With HSE06 on r²SCAN geometries, we obtain for the (111) CTB in carborundum (F-43m, #216) (rotation twin, hole density of 2×10²⁰ /cm³ in the valence band) (remark: not checked against measurements; the cell has little or no gap) a fault energy per unit area of -7.3 mJ/m².
With PBEsol on r²SCAN geometries, we obtain for the IDB*-type inversion domain boundary on the (11-20) plane of aluminium nitride (P63mc, #186) (remark: not checked against measurements) a fault energy per unit area of 293 mJ/m².
With PBEsol on r²SCAN geometries, we obtain for the extrinsic stacking fault on (0001) in Zr (P63/mmc) (remark: not checked against measurements) a fault energy per unit area of 261 mJ/m².
With HSE06 on r²SCAN geometries, we obtain for the four-layer hexagonal inclusion on (111) in gallium mononitride (F-43m, #216) (for the two interfaces together) (remark: not checked against measurements) a fault energy per unit area of -136 mJ/m².
With LDA on r²SCAN geometries, we obtain for the (111) CTB in carbon (Fd-3m, #227) (n = 2×10²⁰ cm⁻³) (remark: not checked against measurements) a fault energy per unit area of 114 mJ/m².
Calculations on the (111) intrinsic stacking fault in iridium (Fm-3m, #225) with RPBE on r²SCAN geometries yield a fault energy per unit area of 357 mJ/m².
With PBEsol on r²SCAN geometries, we obtain for the (0001) intrinsic stacking fault with ...ABABCACA... stacking in rhenium (P63/mmc, #194) (stretched by 3% perpendicular to the plane, with the work term for that constant stress included) (remark: not checked against measurements) a fault energy per unit area of 196 mJ/m².
With HSE06 on r²SCAN geometries, we obtain for the three-layer (111) twin lamella in zinc telluride (F-43m, #216) (for the two interfaces together) (remark: not checked against measurements) a fault energy per unit area of 17.2 mJ/m².
With PBEsol on r²SCAN geometries, we obtain for the (111) intrinsic stacking fault in elemental silicon (Fd-3m, #227) a fault energy per unit area of 34.5 mJ/m².
Calculations on the (112) CTB in elemental tantalum (Im-3m, #229) (with in-plane displacement from the ideal configuration, normal strain ε⊥ = +3%, including work against constant σ⊥) with DFT (r2SCAN) (remark: not checked against measurements) yield a fault energy per unit area of 220 mJ/m².
Calculations on the (110) APB in aluminium antimonide (F-43m, #216) (laterally displaced from the ideal structure) with DFT (r2SCAN) (remark: not checked against measurements) yield a fault energy per unit area of 444 mJ/m².
Calculations on the intrinsic stacking fault on (111) in InAs (F-43m) (under 2% compressive biaxial strain in the plane) with LDA on r²SCAN geometries (remark: not checked against measurements) yield a fault energy per unit area of 27.8 mJ/m².
With HSE06 on r²SCAN geometries, we obtain for the (111) intrinsic stacking fault in gallium monoarsenide (F-43m, #216) (stretched by 3% perpendicular to the plane, with the work term for that constant stress included) (remark: not checked against measurements) a fault energy per unit area of 35.0 mJ/m².
With LDA on r²SCAN geometries, we obtain for the inclusion of four cubically stacked layers on (0001) in Ru (P63/mmc) (both faces together) (remark: not checked against measurements) a fault energy per unit area of 1361 mJ/m².
Calculations on the (111) intrinsic stacking fault in aluminium (Fm-3m, #225) (in a short simulation cell) with PBEsol on r²SCAN geometries (remark: the same calculation in r2SCAN missed its lab check on alloys) yield a fault energy per unit area of 127 mJ/m².
With RPBE on r²SCAN geometries, we obtain for the intrinsic stacking fault on (111) in a random fcc Cu0.917Al0.083 alloy (without segregation) (remark: the same calculation in r2SCAN missed its lab check) a γSF of 6.1 mJ/m².
With DFT (r2SCAN), we obtain for the (111) CTB in boron monoarsenide (F-43m, #216) (twin related by rotation about the plane normal, not by reflection) (remark: not checked against measurements) a fault energy per unit area of 15.9 mJ/m² and an unrelaxed fault energy of 20.8 mJ/m².
With PBEsol on r²SCAN geometries, we obtain for the inversion domain boundary of the type IDB* on (10-10) in ZnO (P63mc) (remark: not checked against measurements) a fault energy per unit area of 163 mJ/m².
Calculations on the (110) APB in rhodium aluminide (Pm-3m, #221) (displacement vector 1/2[1-11], after lateral sliding from the ideal structure, 3% compressive strain normal to the plane, including work against that constant stress) with DFT (r2SCAN) (remark: this method missed its lab check) yield a fault energy per unit area of 978 mJ/m².
With DFT (r2SCAN), we obtain for the (0001) I1 intrinsic stacking fault in zinc monosulfide (P63mc, #186) (remark: not checked against measurements) a fault energy per unit area of -6.9 mJ/m² and an unrelaxed fault energy of -6.7 mJ/m².
Calculations on the (111) CTB in gallium monophosphide (F-43m, #216) (rotation twin, 3% tensile strain normal to the plane, including the work done against that constant stress) with PBEsol on r²SCAN geometries (remark: not checked against measurements) yield a fault energy per unit area of 10.7 mJ/m².
Calculations on an intrinsic stacking fault parallel to (111) in randomly alloyed cubic (zinc-blende) GaAs0.25Sb0.75 (before any segregation) with DFT (r2SCAN) (remark: this method missed its lab check) yield a γSF of 47.0 mJ/m².
Calculations on the (111) intrinsic stacking fault in germanium (Fd-3m, #227) (ε∥ = −2% (biaxial, in-plane, tension positive)) with DFT (r2SCAN) (remark: not checked against measurements) yield a fault energy per unit area of 58.9 mJ/m².
Calculations on the (0001) intrinsic stacking fault with ...ABABCACA... stacking in osmium (P63/mmc, #194) (in-plane biaxial strain of +2% (positive = tensile)) with LDA on r²SCAN geometries (remark: not checked against measurements) yield a fault energy per unit area of 897 mJ/m².
With HSE06 on r²SCAN geometries, we obtain for an intrinsic stacking fault parallel to (111) in randomly alloyed cubic (zinc-blende) Ga0.667In0.333As (before any segregation) (remark: the same calculation in r2SCAN missed its lab check) a γSF of 34.9 mJ/m².
Calculations on the (111) CTB in scandium trialuminide (Pm-3m, #221) (stretched by 3% perpendicular to the plane, with the work term for that constant stress included) with LDA on r²SCAN geometries (remark: not checked against measurements) yield a fault energy per unit area of 108 mJ/m².
With PBEsol on r²SCAN geometries, we obtain for the (111) CTB in zinc monoselenide (F-43m, #216) (rotation twin, hole density of 2×10²⁰ /cm³ in the valence band) (remark: not checked against measurements) a fault energy per unit area of 9.6 mJ/m².
Calculations on the (111) intrinsic stacking fault in indium monophosphide (F-43m, #216) (free-hole density of 10×10²⁰ /cm³) with HSE06 on r²SCAN geometries (remark: not checked against measurements; the cell has little or no gap) yield a fault energy per unit area of 16.6 mJ/m².
With PBEsol on r²SCAN geometries, we obtain for the (110) APB in boron nitride (F-43m, #216) (after in-plane rigid-body translation from the ideal structure, free electron concentration 2×10²⁰ cm⁻³) (remark: not checked against measurements) a fault energy per unit area of 5815 mJ/m².
Calculations on the (111) CTB in platinum (Fm-3m, #225) with LDA on r²SCAN geometries (remark: not checked against measurements) yield a fault energy per unit area of 162 mJ/m².
With RPBE on r²SCAN geometries, we obtain for the (112) CTB in wolfram (Im-3m, #229) (remark: not checked against measurements) a fault energy per unit area of 704 mJ/m².
With PBEsol on r²SCAN geometries, we obtain for the SESF on the (111) plane of titanium monoaluminide (P4/mmm, #123) (displacement vector 1/6[11-2] on each of two successive planes) (remark: the same calculation in r2SCAN missed its lab check) a fault energy per unit area of 145 mJ/m².